Crystal  Space group  Method  Remark  Top optical phonon [cm⁻¹]
GeS2SiY4  I-4m2  HSE  without LO-TO splitting  295
AgAlS2  R-3m  GGA-PBEsol  without LO-TO splitting  465